According to r2SCAN+rVV10, CuAgI2 [Pmn21, orthorhombic] has an energy above the convex hull of 30 meV per atom, an atomisation energy per atom of 2.75 eV/atom, a density ρ of 5.83 g cm⁻³ and a formation energy with SOC of -0.186 eV/atom.
At the r2SCAN level, Pu2TeF4 [R-3m] shows a net magnetization of 1.43 Bohr magnetons per atom.
At the r2SCAN+rVV10 level, GdRb5O4 [Pmmn, orthorhombic] shows a net magnetization of 0.70 Bohr magnetons per atom.
According to r2SCAN shifted to the HSE06 gap, AgNaGeF6 [P-31c, trigonal] has a lowest photon energy with direct absorption coefficient α_dir ≥ 1 μm⁻¹ of 5.16 eV, a calculated onset–gap separation (E_onset − E_gap) of 0.58 eV, a lowest photon energy with direct absorption coefficient α_dir ≥ 10 μm⁻¹ of 7.61 eV, a direct-transition absorption coefficient α(589 nm) of 0.00 per μm and an ideal solar cell efficiency for a 0.5 μm thick absorber with direct absorption only of 0.0 %.
At the r2SCAN level, Ag2Ga2Se3S [C2] shows an elastic tensor component C46 of -1.9 GPa.
At the r2SCAN level, PdY [Pnma, orthorhombic] shows an average net Bader charge per Y atom of 1.64 e and an average net Bader charge per Pd atom of -1.64 e.
According to r2SCAN, Ga12Zn6Pt [R-3, rhombohedral] has a hyperbolic bandwidth of 0.00 eV and a ⟨ε_2^inter⟩ (800–2500 nm) of 88.
At the r2SCAN level, Sb2P5O16 [Pc] shows a mean Bader basin volume V_Bader of Sb of 15.6 Å^3, a mean Bader basin volume V_Bader of P of 2.9 Å^3 and a mean Bader basin volume V_Bader of O of 16.9 Å^3.
According to r2SCAN + SOC, MgNa3Cs3Br8 [R-3m, rhombohedral] has a spin splitting of the valence band of 0.00 meV, a valence-band spin-splitting coefficient α of 0.00 eV Å, an energy separation of the spin-split conduction bands of 0.00 meV and a linear spin-splitting coefficient of the conduction band of 0.00 eV Å.
According to r2SCAN, Ta3Bi7O18 [P1, triclinic] has an electronic band gap at the r2SCAN level without SOC of 3.00 eV.
At the r2SCAN level, Ru3Sc3Ge2B [P-62m, hexagonal] shows an optical absorption per unit volume of a small spherical particle in water between 400 and 700 nm of 11 μm²/μm³ and an optical absorption per unit volume of a small spherical particle in water between 700 and 1350 nm of 2.4 μm²/μm³.
According to r2SCAN+rVV10, ScY3Sr3Se8 [R-3m, rhombohedral] has an elastic shear modulus of 35.8 GPa, a Young's modulus (Y) of 88.9 GPa, a Poisson's ratio σ of 0.24, a density ρ of 4.86 g cm⁻³, a bulk modulus of 57.6 GPa and a universal elastic anisotropy index of 1.0.
At the r2SCAN level, NbTi2Ge [P4/mmm, tetragonal] shows a mean Bader basin volume V_Bader of Ti of 11.7 Å^3, a mean Bader basin volume V_Bader of Nb of 20.7 Å^3 and a mean Bader basin volume V_Bader of Ge of 21.3 Å^3.
According to r2SCAN, Zn3Pt2Sc [P6/mmm, hexagonal] has a bulk resistivity times mean free path along the axis where the product is largest of 12.5 ×10⁻¹⁶ Ω m².
According to r2SCAN, VLaGe3 [P63/mmc, hexagonal] has a slope of ln(magnetic moment) vs. ln(volume) of 2.20 and a bulk modulus of 88.2 GPa.
According to r2SCAN+U, FeZnMg30O32 [P4/mmm, tetragonal] has a density of states effective mass for electrons of 2.8 m0, a N_c at 300 K of 1.2e+20 per cm³, a ΔE to next CB (same spin) of 0.00 eV, a spin splitting between the conduction band edges of 0.05 eV, a DOS effective mass m*_DOS (holes) of 13 m0 and an effective density of states in the valence band at 300 K of 1.2e+21 per cm³.
According to r2SCAN, SrCu7Zn5 [Imm2] has an atomic volume of 14.4 Å3/atom.
According to r2SCAN, CrMoAs4 [Cm, monoclinic] has an elastic tensor component C11 of 260 GPa, an elastic tensor component C12 of 45.4 GPa, an elastic tensor component C13 of 47.6 GPa, an elastic tensor component C22 of 195 GPa, an elastic tensor component C23 of 66.0 GPa and an elastic tensor component C33 of 216 GPa.
According to r2SCAN, MgHfIn2 [P4/mmm] has an ε′(633 nm) of 3.5 and an imaginary part of the dielectric function at 633 nm of 26.
At the r2SCAN level, CuRhNi2 [P4/mmm, tetragonal] shows a bulk resistivity times mean free path along the axis where the product is largest of 10.1 ×10⁻¹⁶ Ω m² and a degree of spin polarization of the current of 33 %.
According to r2SCAN, Sn2PtRhSr [P4/nmm, tetragonal] has an optical absorption per unit volume of a small spherical particle in water between 400 and 700 nm of 27 μm²/μm³ and an optical absorption per unit volume of a small spherical particle in water between 700 and 1350 nm of 4.7 μm²/μm³.
According to r2SCAN, La3Si2O [C2/c, monoclinic] has an ε_2^inter(0.5 eV) of 23, an ε_2^inter(0.75 eV) of 12, an ε_2^inter(1 eV) of 16, an ε_2^inter(1.25 eV) of 18, an ε_2^inter(1.5 eV) of 15 and an ε_2^inter(2 eV) of 14.
At the r2SCAN level, ZnAgBa [P-6m2, hexagonal] shows an elastic tensor component C11 of 53.9 GPa, an elastic tensor component C12 of 39.3 GPa, an elastic tensor component C13 of 24.4 GPa, an elastic tensor component C33 of 37.3 GPa and an elastic tensor component C44 of 10.5 GPa.
According to r2SCAN, Fr2ZnFeC6N6 [Fm-3m, cubic] has a V_zz(Fr) of 0.00 ×10²¹ V/m², a V_zz(Zn) of 0.00 ×10²¹ V/m², a V_zz(Fe) of 0.00 ×10²¹ V/m², a V_zz(C) of -6.14 ×10²¹ V/m², a C quadrupolar asymmetry parameter η_Q of 0.00 and a V_zz(N) of -5.52 ×10²¹ V/m².